First-principles data

PBEsol + transition-state theory with r2SCAN vibrations predicts that tantalum disilicide (TaSi2) (space group P6222, hexagonal) (Si excess of 0.2 at.%) (remark: the same calculation in r2SCAN missed its lab check on diffusion in compounds; a lower path may exist) has a Arrhenius activation energy at 300 °C of the net-transport (not tracer) diffusivity of Si (in the basal plane) of 3.64 eV, a log10 of the net-transport (not tracer) diffusivity of Si in cm²/s at 100 °C (in the basal plane) of -49.7, a log10 of the net-transport (not tracer) diffusivity of Si in cm²/s at 300 °C (in the basal plane) of -32.5 and a log10 of the net-transport (not tracer) diffusivity of Si in cm²/s at 400 °C (in the basal plane) of -27.8.
PBE0-D3(BJ)//ωB97X-D3(BJ) gives electron-induced dipolar dissociation (DD) of an isolated PtI molecule into Pt⁺ and I⁻ (remark: not checked against measurements) a thermochemical threshold energy at 0 K of 8.60 eV.
r2SCAN gives β-Ga2O3:Se (C2/m) with [Se] = 1.6×10²¹ cm⁻³ (2.78% of the O sites) (periodic array of neutral dopants, site beside 3 Ga (1 of them tetrahedral), at the undoped r2SCAN lattice, no spin-orbit coupling) (remark: not checked against measurements) a calculated mean energy of the lowest impurity band in the gap (above the valence band edge) of 0.34 eV, a calculated bottom of the lowest impurity band in the gap (above the valence band edge) of 0.10 eV, a calculated top of the lowest impurity band in the gap (above the valence band edge) of 0.62 eV, a filling of the lowest impurity band in the gap of 100 %, a share on Se of the lowest impurity band in the gap of 25 % and a share on Se's neighbors of the lowest impurity band in the gap of 10 %.
RPBE ΔSCF on r2SCAN+rVV10 geometries gives a surface Ir atom (bonded to 9 Ir, and to C of the adsorbate; 1.1 Å below the adsorbate-free surface's top heavy atom) beside reacted ZnEt2 (split into C2H5Zn (on Ir) and C2H5 (on Ir)) on Ir(111) surface with a 1/4 ML (2×2) oxygen overlayer in fcc hollow sites (adsorbed at a surface density of 0.98 × 10¹⁴ per cm²) (remark: its lab check passed, but had no case like this; other products may be lower) a core-level Ir 4f7/2 binding energy (from the Fermi level, calibrated to one measured line) of 60.31 eV and a core-level Ir 4f7/2 binding-energy shift (relative to the substrate's own line) of -0.50 eV.